Computed values

| crystal | space group | case | functional | remark | result |
|---|---|---|---|---|---|
| Pt₄Zr₂HfGe₄ | Immm | - | r2SCAN | - | longest distance from Zr to its first shell of neighbours 3.264 Å |
| Ti₃Si₄C₇ | R3m | - | WC | - | hole mass (harmonic mean over directions) 0.780 m_e |
| CH₄N₂O | Pnma | - | rMGGAC | - | calculated band gap 6.27 eV |
| Cu₄BaSe₃ | Cmcm | - | BEEF-vdW | doubtful: it includes the strain energy of another functional's geometry | energy of formation -0.60 eV/atom |
| AgUSi | P6₃/mmc | - | SCAN+rVV10 | - | volume 18.2 Å³/atom |
| Zr₄YO₁₀ | I4/m | +1.5% shear deformation between [110] and [001] | PBEsol | - | density of states within about 0.4 eV of the Fermi level 0.511 states/eV per atom; energy relative to the unstrained cell 0.507 meV/atom; shear stress 0.968 GPa |
| PdRb₂H₆ | Fm-3m | (001) plane strained biaxially by +0.5% | PBEsol0 | - | calculated band gap 5.18 eV |
| AlCo₃Mo₂ | Cmmm | - | RPA@r2SCAN | - | energy of formation -0.01 eV/atom |
| Al₅AgTi₄ | P4/mmm | - | r2SCAN | - | reflectance at 589 nm 51.42 %; refractive index at 589 nm 3.118; extinction coefficient at 589 nm 2.952; refractive index at 193 nm 1.561; extinction coefficient at 193 nm 2.611 |
| Al₅Cu₄Co | C2/m | - | r2SCAN | - | elastic Debye temperature 520.6 K |
| Li2ZnTi3O8 | P213 | +0.8% biaxial strain in the (001) plane | r2SCAN50 | - | calculated band gap 8.44 eV |
| Na2CuF4 | P21/c | - | r2SCAN | - | shortest distance from F to its first shell of neighbours 1.903 Å; longest distance from F to its first shell of neighbours 1.938 Å |
| MgCaGe | P-62m | under uniaxial strain of +2.4% in the [0001] direction | PBE0 | doubtful: the run may have ended in a false, metastable or unconverged electronic or spin state | calculated band gap 0.51 eV |
| In2O2Te | I4/mmm | on the lattice of Bi2O2Te | HSE12 | - | calculated band gap 0.00 eV |
| Ag₃Co₄ | R-3m | under uniaxial strain of +0.75% in the [11-20] direction | PBEsol+DMFT | - | largest lasting moment of a d shell in the paramagnet 1.170 μB; largest instantaneous moment of a d shell 1.743 μB; mass enhancement of the quasiparticles 3.251 |
| BiNa₂Rb | Fm-3m | - | r2SCAN | - | calculated smallest direct gap 0.551 eV |
| CaBeO₂ | I-42d | - | PBEsol | - | bulk modulus 133 GPa |
| In₅Ni₂ | C2/m | - | HSE06 | - | volume 20.6 Å³/atom |
| TaNO2F6 | C2/m | at 1 GPa | HSE06+D3 | - | lattice constant b 6.089 Å; lattice constant c 5.041 Å; density 4.141 g/cm³; mean distance to the nearest neighbour 1.669 Å; mean distance from the Ta site to its 6 nearest neighbours 1.904 Å |
| BaSrCuAsO | P-1 | - | PBEsol | - | transverse speed of sound in a polycrystal 2.364 km/s; elastic Debye temperature 278.5 K |
| Ir₂NbYSb₂ | Pmn2₁ | - | BLYP | - | mean electron mass 0.68 m_e |
| Ni₂LaMgAs₂ | P-3m1 | - | HSE06 | - | energy of formation -0.94 eV/atom |
| Rb2AgCuTe2 | P-6m2 | on the lattice of K2AgCuTe2 | SevenNet-0 (machine-learned potential) | - | elastic constant C44 11.21 GPa; Poisson's ratio (Hill average) 0.304; longitudinal speed of sound in a polycrystal 3.138 km/s; transverse speed of sound in a polycrystal 1.665 km/s; elastic Debye temperature 175.1 K |
| Mo₅Hf | Cmmm | at the lattice parameters of VMo₅ | PET-OMat-S (machine-learned potential) | - | bulk modulus 299 GPa |
| Sn₃Cu₇Ni₂ | P3m1 | under 5 GPa | r2SCAN | - | change in volume -3.183 % |
| Ni₂Mo₃Nb₄ | P-3m1 | under uniaxial strain of -2.25% in the [1-100] direction | HISS | - | volume 15.4 Å³/atom |
| Ba₂SiGeTe₆ | P1 | - | HSE06 | - | calculated band gap 1.44 eV |
| Al₃NiPt₂ | P-4m2 | under 16 GPa | HSE06 | - | density of states within about 0.2 eV of the Fermi level 0.334 states/eV per atom |
| CaSeO₃ | P2₁/c | (010) plane strained biaxially by +0.75% | PBEsol | - | mean electron mass 1.20 m_e |
| wurtzite-derived Zn₂PN₃ | - | under uniaxial strain of +2.4% in the [100] direction, other dimensions fixed | r2SCAN | - | hole mass (harmonic mean over directions) 0.860 m_e; energy relative to the unstrained cell 6.166 meV/atom; uniaxial stress, positive in tension 8.018 GPa |
| MgAu₄Ca₅ | P4/mmm | - | r2SCAN | - | volume 25.0 Å³/atom |
| NiSnCl6 | R-3 | - | PBEsol | - | energy of formation -0.78 eV/atom |